Computed values

With r²SCAN, we obtain for orthorhombic CuEr2S (Cmcm) a resistivity at 300 K of a square wire 8 nm wide in r2SCAN, with any correction for spin-orbit coupling of 37.4 μΩ cm, a Drude lifetime of the electrons at 300 K in r2SCAN, with any correction for spin-orbit coupling of 11.4 fs, a phonon-limited resistivity at 77 K by Ziman's formula in r2SCAN, with any correction for spin-orbit coupling of 6.49 μΩ cm, a plasma energy in r2SCAN of 3.55 eV, a rise of the phonon-limited resistivity with temperature at 300 K in r2SCAN, with any correction for spin-orbit coupling of 0.352 % per K and a ratio of the highest to the lowest resistivity by direction in r2SCAN, with any correction for spin-orbit coupling of 4.09.